triclinic C14H12N2O4 (P-1, No. 2) (under 1.5 GPa pressure) was studied in TASK (remark: doubtful: the cell's symmetry or starting geometry may have kept it from a lower structure), where its calculated energy gap equals 3.4 eV.
Within DFT (LDA), trigonal PdTl2F6 (P-3m1, No. 164) is found to have a bulk modulus of 53 GPa.
Within WC, BaPdZn3 (Pm-3m) is found to have a volume of 23 Å³ per atom.
Within DFT (r2SCAN), triclinic Cu2InAlS2Se2 (P1, No. 1) (under 4.5 GPa pressure) is found to have an electron band mass of 0.17 mₑ.
CoGe2 (P42/mnm) was studied in DFT (r2SCAN), where its electronic DOS in a window of about ±0.2 eV centered on the Fermi energy equals 0.438 states/eV per atom.
hexagonal Au5Zn (P-62m, No. 189) was studied in DFT (r2SCAN), where its volume equals 17 Å³ per atom.
tetragonal ordered IrGa0.2Al0.8 (P4/mmm, No. 123) was studied in HSE12s, where its electronic DOS in a window of about ±0.2 eV centered on the Fermi energy equals 0.180 states/eV per atom.
Within DFT (PBEsol), rhombohedral CsBiSSe (R3m, No. 160) is found to have a directionally averaged hole effective mass (harmonic mean) of 0.660 mₑ, an isotropic shear modulus μ (Hill approximation) of 20.67 GPa, an E_VRH of 52.43 GPa, an elastic constant C11 of 65.11 GPa and an elastic constant C12 of 18.55 GPa.